DFT results

Formula; Space group; Functional; Result
ordered Hf0.2Ti0.8Rh; P4/mmm, No. 123; r²SCAN; "interband ε2 (3 eV) 18; interband ε2 (5 eV) 13"
C32H32N2O3; C2, No. 5; r2SCAN+rVV10; "electron mass (along b) 12 m_e; electron mass (at 3° from a) 20 m_e"
lutetium hydroxide; R-3, No. 148; r²SCAN; "nearest neighbours (O–H) 0.98 Å; nearest neighbours (Lu–O) 2.22 Å"
C13H10BrN3; P21, No. 4; r2SCAN+rVV10; "electrons per atom (filled shells, Br 4p) 5.0; band centre from the valence band top (filled shells, Br 4p) -2.69 eV"